DFT results

Within PET-MAD-S 1.6 (machine-learned potential), CaZn4Se5 in I-4m2 (remark: doubtful: the cell is unstable against strain in DFT) is found to have an elastic stiffness coefficient c11 of 93.01 GPa, an elastic stiffness coefficient c12 of 21.92 GPa, an elastic stiffness coefficient c13 of 43.61 GPa, an elastic stiffness coefficient c33 of 81.59 GPa and an elastic stiffness coefficient c44 of -16.22 GPa. SnNI in P4/nmm (on the lattice of CeNI) was studied in r²SCAN+D3(BJ), where its DOS near E_F (about ±0.2 eV) equals 0.614 states/eV per atom. B19′ NiTi (ε_[100] = -1%, uniaxial) was studied in PBEsol, where its calculated E_gap equals 0.00 eV. Measurements on unstrained NiTi (martensite, P21/m) find a band gap of 0 eV (metallic, no gap). Cl6 Mn1 Pt1 in R-3 was studied in r2SCAN, where its atomic volume equals 22.1 Å³/atom. Al3 Ga1 In2 P6 in C222 was studied in PBEsol, where its directional harmonic mean hole mass ⟨1/m_h*⟩⁻¹ equals 0.264 m_0, its modulus of rigidity (Hill average) equals 41.16 GPa, its Hill Young's modulus E_H equals 105.3 GPa, its Hill-averaged Poisson ratio equals 0.279 and its Vickers hardness (empirical model) equals 6.215 GPa. Ga1 Se3 Sn1 in P-31m (+1.5% biaxial strain parallel to (0001)) was studied in LDA, where its atomic volume equals 25.4 Å³/atom. Within PET-OMAD-S (machine-learned potential), Cd3 Mg2 Se5 in R-3m (shear strain of +5.4% between the [1-100] and [11-20] directions) (remark: without LO-TO splitting) is found to have an ω_max(Γ) of 281 1/cm. Ag2 S1 Se2 Sn1 in Cmc21 was studied in optB88-vdW, where its atomic volume equals 27.7 Å³/atom. Within PBEsol, As1 Au1 Li2 in P63/mmc is found to have an elastic stiffness coefficient c33 of 80.56 GPa, an elastic stiffness coefficient c44 of 17.75 GPa, a Hill-averaged Poisson ratio of 0.302, a polycrystalline P-wave velocity of 3.608 km s⁻¹, a v_t (polycrystal) of 1.920 km s⁻¹ and an elastic-constant Debye temperature T_D of 250.7 K. Within optB88-vdW, CaGe2As2 in C2/m is found to have a DOS near E_F (about ±0.4 eV) of 0.090 states/eV per atom. Ga1 N2 Sc1 in Cm (ε_[010] = -2%, uniaxial) was studied in r2SCAN, where its lowest zone-center optical phonon frequency (negative if imaginary) equals 133.9 1/cm. Cu1 V1 in Pm-3m was studied in LDA (remark: without LO-TO splitting), where its ω_max(Γ) equals 198 1/cm. Ba1 Ni3 Zn2 in P6/mmm was studied in HSE06, where its bulk modulus equals 87 GPa. Ca2 Se3 Sn1 in P-3m1 was studied in PET-OMAD-S (machine-learned potential), where its lowest zone-center optical phonon frequency (negative if imaginary) equals 60.00 1/cm, its orientation-averaged phonon thermal conductivity at 300 K equals 2.276 W/mK, its κ_L perpendicular to c at 300 K equals 2.374 W/mK, its κ_L along the c axis at 300 K equals 2.081 W/mK and its isotopically pure lattice thermal conductivity κ_pure at 300 K, averaged over x, y and z equals 2.314 W/mK. Within WC, Na1 Sb1 Se2 in R-3m (remark: doubtful: it includes the strain energy of another functional's geometry) is found to have a ΔH_f of -0.63 eV per atom. Mo2 S1 Se1 Te2 in Pm was studied in r²SCAN+rVV10, where its atomic volume equals 22.8 Å³/atom.